{"formula": "RhScSi₂", "sg": "#62", "case": "relaxed using the r2SCAN functional, b the shortest axis and c the longest", "xc": "HSE06", "areal ballistic conductance for transport normal to the (001) plane [×10¹⁵ S/m²]": 0.0855, "areal ballistic conductance for transport normal to the (100) plane [×10¹⁵ S/m²]": 0.169, "areal ballistic conductance for transport normal to the (010) plane [×10¹⁵ S/m²]": 0.262, "areal ballistic conductance for transport normal to the (110) plane [×10¹⁵ S/m²]": 0.246, "areal ballistic conductance for transport normal to the (101) plane [×10¹⁵ S/m²]": 0.152, "areal ballistic conductance for transport normal to the (011) plane [×10¹⁵ S/m²]": 0.243}
{"formula": "amorphous InGaZnO4", "case": "H atom (neighbours Zn at 1.72 Å (which has 4 O), In at 1.94 Å (5 O); nearest O at 2.50 and 2.52 Å) at an O vacancy holding one H (charge +1; as H on metal; the missing O was bonded to 3 In and 1 Zn; nearest metals Zn at 2.1 Å, In at 2.1 Å, In at 2.6 Å, In at 2.8 Å and Ga at 3.0 Å)", "xc": "r2SCAN", "remark": "such values missed their lab check, which had only other elements; a learned potential made the glass; the structure isn't a minimum in HSE06; the sign means little, as η is near 1", "²H quadrupolar coupling constant (C_Q) [MHz]": 0.036, "η_Q": 0.95}